{"formula": "one Ba interstitial in organosilicate glass (SiCOH) with one CH3 per Si", "case": "charge q = +2, EF − E_VBM = Eg/2, mean of the per-cell minimum-energy sites", "xc": "r2SCAN+rVV10 on r2SCAN geometries", "remark": "not checked against measurements; the glass is a bond-switching model", "E_sol vs. bulk Ba [eV]": -1.39, "solution energy relative to an isolated Ba atom [eV]": -3.58}
{"formula": "clean (110) facet of W", "case": "reaction Mo(NtBu)2(NMe2)2 → Mo(NtBu)2(NMe2)* + NMe2* (Mo(NtBu)2(NMe2)2 = bis(tert-butylimido)bis(dimethylamido)molybdenum) at a full inhibitor layer of 3-hexyne (bound by hexyne → C6H9* + ½ H2; 3.4 per nm²), less one molecule per cell,, surface cell area 1.48 nm², p = 10 Pa", "xc": "transition-state theory on optB88-vdW//r2SCAN+rVV10", "remark": "not checked against measurements; a higher saddle may lie on the way; the inhibitors move aside, over an unknown barrier; with estimated vibrations", "Arrhenius activation energy of the reaction from the adsorbed state at 250 °C [eV]": 3.88, "decadic logarithm of the rate coefficient in s⁻¹ for reaction out of the adsorbed state at 250 °C": -28.1, "log10 of the reaction probability per impingement at T = 250 °C": -37.8}
{"formula": "initially clean, siloxane-terminated α-quartz SiO2(0001) surface after adsorption of 7.0 HF molecules per nm²", "case": "1.44 nm² slab cell", "xc": "HSE06//r2SCAN+rVV10", "remark": "a rebuilt layer, which a real surface needn't reach", "vacuum level shift relative to the unmodified surface, referenced to the electrostatic potential deep in the slab [eV]": -0.35}
{"formula": "H-terminated Si(100)-(2×1) (one H per dimer atom)", "case": "etch step (*Si)2(*SiH)SiBr + H2O(g) → (*Si)2SiBr(OH) + *SiH2 (H2O breaking the Si-Si dimer bond), A_cell = 1.18 nm²", "xc": "HSE06-D3(BJ)//r2SCAN+rVV10", "remark": "r2SCAN+rVV10 missed its lab check on barriers", "activation energy Ea with respect to the adsorbed reactant state [eV]": 1.49, "relative TS energy (separated reactants = 0) [eV]": 1.23, "backward barrier [eV]": 1.91, "overall reaction barrier, taken as the greatest climb from any state to one after it [eV]": 1.49}
{"formula": "the gas-phase dissociative electron attachment e⁻ + Se(SiMe3)F → Se(SiMe3) + F⁻", "xc": "CCSD(T)//ωB97X-D3(BJ)", "remark": "not checked against measurements", "thermochemical threshold at 0 K [eV]": -0.02}
{"formula": "bilayer of α-In2Se3-type Ga2S3 (fourfold side down) on α-In2Se3-type Ga2S3 (fourfold side up) in AcBbA CbBaC stacking", "case": "bottom-up stacking notation, uppercase anions", "xc": "DFT-LDA", "remark": "not checked against measurements", "energy relative to AcBbA BaAcB stacking [meV per unit cell]": -0.08, "interlayer distance between facing atomic planes [Å]": 2.998, "interlayer shear phonon frequency with the layers treated as rigid [cm^-1]": 16.7, "ω_LBM (rigid layers) [cm^-1]": 26.9}
{"formula": "Ir thermal ALD on Ir(211) with IrF6 as the precursor and Si2H6 as the co-reactant", "case": "doses: 10 Pa for 2 s then 100 Pa for 10 s, with 5 s purges", "xc": "a mean-field microkinetic model on rev-vdW-DF2 (worse than guessing on published processes)", "remark": "this model missed its lab check; every site acts as a step edge in the model; some by-products' volatility is assumed; by-products leave only because the model's crowding weakens their binding; self-limited growth", "net number of Ir atoms deposited per unit area per cycle at 100 °C [atoms/nm²]": 3.8}
{"formula": "hydroxylated alpha-phase Al2O3 (0001) with 15.3 × 10¹⁴ bridging OH groups per cm²", "case": "O atom (in F4HMoO; bonded to H and Mo; accepting 2 H bonds from O) of the adsorbed product of the step O-MoF5* + H2O → O-MoF4(OH)* + HF (earlier: MoF6 binds at O-H and loses F as HF), coverage 0.73 × 10¹⁴ cm⁻²", "xc": "r2SCAN ΔSCF on r2SCAN+rVV10 geometries", "remark": "not checked against measurements; the product may have lower forms; less sure, as electrons probably drifted into a level that the hole pulls down", "EB(O 1s) − EB(O 1s of O bonded to 2 H in gas-phase H2O) [eV]": -3.00, "screening contribution to the O 1s binding energy shift with respect to O bound to 2 H atoms in gaseous H2O [eV]": -3.29}
{"formula": "*CH3N(CH2)CH2CN(CH3)CH3 → *CH3N(CH)CH2CN(CH3)CH3 + *H over Ni(111)", "xc": "harmonic transition-state theory on optB88-vdW//rev-vdW-DF2", "remark": "the same calculation in rev-vdW-DF2 missed its lab check on barriers", "log10 of the forward rate constant in s⁻¹ at 200 °C": 6.4, "log10 of the forward rate constant in s⁻¹ at 300 °C": 7.6, "log10 of the forward rate constant in s⁻¹ at 400 °C": 8.4, "log10(k_rev/s⁻¹) at 300 °C, per site at unit coverages": 7.9}
{"formula": "reaction Cu(acac)2* → Cu(acac)* + acac* on Al-terminated θ-CuAl2(001) precovered with 21.9 Cu per nm²", "case": "1.83 nm² cell, acac: acetylacetonate", "xc": "rev-vdW-DF2", "remark": "this method missed its lab check on clean surfaces' barriers; the surface itself rearranges; the layer rearranges into a lower form than its reference; an adsorbed state may be short-lived; it may split as it lands; the barrier may be far too high, as the path may not begin at the reactant's lowest pose; counts from the reactant's rearranged layer; the layer is metastable", "forward barrier Ea,fwd, referenced to the adsorbed reactant [eV]": 0.38}
{"formula": "O/TiN(100) adlayer system with atomic O on the mixed N/Ti termination", "case": "slab cell with a surface area of 1.07 nm²", "xc": "rev-vdW-DF2", "remark": "not checked against measurements; the surface itself rearranges; may be far too high, as forms that rebuild the surface were set aside", "E_form per adsorbate (mean, 11.2 nm⁻², O2(g) reference) [eV]": -1.95}
{"formula": "the gas-phase dissociation InF3(py) → InF2(py) + F", "case": "py: pyridine", "xc": "ωB97M-V//ωB97X-D3(BJ)", "remark": "not checked against measurements", "0 K bond dissociation energy [eV]": 4.83}
{"formula": "the aqueous conversion of [Co(C2H4NO2)2(H2O)2] (octahedral, quartet, ligand bound by 2 amine N and 2 carboxyl O) to [Co(C2H4NO2)2(H2O)3] (octahedral, quartet, ligand bound by 2 amine N and 1 carboxyl O)", "case": "balanced by liquid water; ligand, in any protonation state: glycinate", "xc": "PBE0-D3(BJ)/SMD//B3LYP-D4 with no outer waters", "remark": "not checked against measurements", "standard Gibbs free energy change at 25 °C [kJ/mol]": 26.1}
{"formula": "low-density a-InGaZnO4 model with ρ = 5.53 g·cm⁻³", "case": "Zn atom (neighbours O at 2.01, 2.06, 2.11, 2.16 and 2.28 Å; nearest metal Zn at 2.91 Å; 5.28 Å from the defect) at an O vacancy holding one H (charge 0; as H on metal; the missing O was bonded to 1 In, 1 Ga and 2 Zn; nearest metals Ga at 1.9 Å, Zn at 2.0 Å, In at 2.2 Å, Zn at 2.7 Å and Ga at 3.5 Å)", "xc": "LAK on r2SCAN geometries", "remark": "not checked against measurements; a learned potential made the glass; it may ionize in a larger cell; the isotropic part lacks core polarization; this form is never the stable one in HSE06", "zinc-67 isotropic hyperfine constant [MHz]": 27.6, "⁶⁷Zn hyperfine principal value (smallest in magnitude) [MHz]": 26.5, "intermediate-magnitude principal component of the zinc-67 hyperfine interaction [MHz]": 26.9, "⁶⁷Zn hyperfine principal value (largest in magnitude) [MHz]": 29.3}
{"formula": "beta-Ga2O3", "sg": "C2/m", "case": "N on O's site, on the O site with 3 Ga neighbours at a mean 1.91 Å, net spin 1 μB at charge +2 and 0 μB at charge +1, in a metastable form at charge +1", "xc": "HSE06 + one-dimensional multiphonon theory", "remark": "other routes probably dominate; such values missed their lab check badly, and real capture can be far faster", "electron capture cross-section σn at room temperature via direct multiphonon emission, defect charge q = +2 before capture [cm²]": 6.1e-15, "electron capture cross-section σn at 150 K via direct multiphonon emission, defect charge q = +2 before capture [cm²]": 8.4e-15, "electron capture cross-section σn at 450 K via direct multiphonon emission, defect charge q = +2 before capture [cm²]": 5.3e-15, "electron capture coefficient Cn at room temperature by direct multiphonon capture, initial charge state +2 [cm³/s]": 1.4e-07, "thermal activation energy of σn near 300 K, electron capture at q = +2 [eV]": -0.01}
{"formula": "H interstitial in amorphous In-Zn-O (In:Zn = 2:1)", "case": "EF = E_CBM, μ = ½E(H2)", "xc": "DD-PBE0", "remark": "a learned potential made the glass; not checked against measurements", "std. dev. of formation energy over sites, q = +1 [eV]": 0.23}
{"formula": "scandium–strontium neutral-atom pair in isolation", "case": "lowest-energy electronic solution found, vs. two non-interacting atoms", "xc": "scalar-relativistic PBE0", "remark": "not checked against measurements", "pair interaction energy at an interatomic distance of 0.6 Å [eV]": 815.8, "pair interaction energy at an interatomic distance of 0.7 Å [eV]": 506.5, "pair interaction energy at an interatomic distance of 0.8 Å [eV]": 322.1, "pair interaction energy at an interatomic distance of 0.9 Å [eV]": 206.3, "pair interaction energy at an interatomic distance of 1 Å [eV]": 135.4, "pair interaction energy at an interatomic distance of 1.1 Å [eV]": 90.90}
{"formula": "hydroxylated wurtzite ZnO(0001) with a bridging OH density of 5.6 × 10¹⁴ cm⁻²", "case": "surface Zn atom (bonded to 3 O, and to O of the adsorbate; 1.3 Å below the adsorbate-free surface's top heavy atom) beside reacted acetic acid (split into C2H3O2 (on Zn) and H (on O)), coverage 0.92 × 10¹⁴ cm⁻²", "xc": "PBEsol ΔSCF on r2SCAN+rVV10 geometries", "remark": "the slab has an unscreened polarization field; the slab's own field lowers the top's lines by roughly 0.2 eV against the substrate's; other products may be lower", "XPS chemical shift of Zn 2p3/2 from the substrate component [eV]": 0.10}
{"formula": "hydroxylated monoclinic ZrO2(-111), with 4.5 bridging OH per nm²", "case": "reaction [C4H8O]H* + MoO2Cl2 → [C4H8O]MoO2Cl* + HCl at a full inhibitor layer of butanal (bound by butanal + H* → C4H9O*; 3.0 per nm²), 1.33 nm² cell", "xc": "r2SCAN+rVV10", "remark": "not checked against measurements", "ETS − E(separated reactants) [eV]": -1.15, "reaction barrier from the adsorbed state [eV]": 0.28, "reaction energy from the separated reactants to the adsorbed products [eV]": -1.66, "net reaction energy with reactants and products at infinite separation [eV]": -1.32}
{"formula": "N_O defect in a-Ga-Zn-O (Ga/Zn = 5/1)", "case": "3-fold O site, pre-defect bonds to Ga of 1.79/1.88/1.91 Å", "xc": "DD-PBE0", "remark": "a learned potential made the glass; not checked against measurements, and a related check on crystals missed; one site in one model", "(+1/-1) defect level below the bottom of the conduction band [eV]": 2.45, "(+1/-1) defect level above the top of the valence band [eV]": 2.18}
{"formula": "an isolated pair of neutral Sb and Ta atoms", "case": "lowest electronic state found, the interaction energy over the bare nuclei's repulsion", "xc": "scalar-relativistic r2SCAN", "remark": "not checked against measurements", "screening function φ(0.9 Å)": 0.00753, "screening function φ(1 Å)": 0.00532}
{"formula": "m-hafnium dioxide", "case": "C in an interstitial position (C_i), charge +3, spin 1/2, about C1 symmetry, nucleus: Hf with 7 O at 2.01 to 2.33 Å, 4.52 Å from the atom with the most spin", "xc": "HSE06 hybrid DFT", "remark": "this charge is never the stable one", "integrated spin magnetization in the atom's Voronoi volume [electrons]": 0.005, "p-orbital spin population in the atom's PAW sphere [electrons]": 0.001, "d-projected spin magnetization within the atom's PAW sphere [electrons]": 0.005}
{"formula": "β-Si3N4(0001) (6.0 NH2/nm², 6.0 NH/nm²)", "case": "N atom (in Cl3H3MoN2; bonded to H, N and Mo) of the adsorbed product of the step N-MoCl4* + N2H4 → N-MoCl3(NHNH2)* + HCl (earlier: MoCl5 binds at N-H and loses Cl as HCl), coverage 0.67 × 10¹⁴ cm⁻²", "xc": "PBEsol ΔSCF on r2SCAN+rVV10 geometries", "remark": "its lab check passed, but had no case like this; the product may have lower forms", "N 1s binding energy (referenced to the vacuum level of the adsorbate-free surface, calibrated to one measured line) [eV]": 402.31, "XPS chemical shift of N 1s from the substrate component [eV]": 1.76}
{"formula": "sinoite (disilicon dinitride oxide)", "case": "H–B complex (H_i–B_Si), charge +1, spin 1/2, about C1 symmetry, nucleus: O with 2 Si at 1.61 to 1.64 Å, 2.77 Å from the atom with the most spin", "xc": "PBEsol on HSE06 geometries", "a_iso(¹⁷O) [MHz]": -1.89, "anisotropic part b of the ¹⁷O hyperfine interaction (A∥ = a_iso + 2b) [MHz]": -4.27, "e²qQ/h for ¹⁷O [MHz]": -5.14, "integrated spin magnetization in the atom's Voronoi volume [electrons]": 0.025}